Calculated properties

LiZnBO3 [P-1]
functional: r2SCAN
formation energy: -2.25 eV per atom

copper selenide CuSe [Cmcm]
functional: r2SCAN
formation energy: -0.18 eV per atom
experimental value: formation enthalpy -36.8 kJ/mol (β, 298 K)

Ga3VO7 [R3m]
functional: r2SCAN
formation energy: -2.20 eV per atom

La4NS3Cl3 [P63mc]
functional: r2SCAN
formation energy: -2.56 eV per atom

CsLiF2 [C2/c]
functional: r2SCAN
formation energy: -3.02 eV per atom

Ca6Se5S [C2/m]
functional: r²SCAN+rVV10
formation energy: -2.36 eV per atom

shandite-type Ni3Sn2S2
functional: r2SCAN
formation energy: -0.39 eV per atom

BaSrHfSnO6 [F-43m]
functional: r2SCAN
formation energy: -3.06 eV per atom

zircon ThGeO4
functional: r2SCAN
formation energy: -3.02 eV per atom

Sr3GeO5 [I4cm]
functional: r2SCAN
formation energy: -2.77 eV per atom

double perovskite Tb2NiMnO6
functional: r²SCAN+U
formation energy: -2.89 eV per atom

Li14P2O3N6 [P-3]
functional: r2SCAN
formation energy: -1.29 eV per atom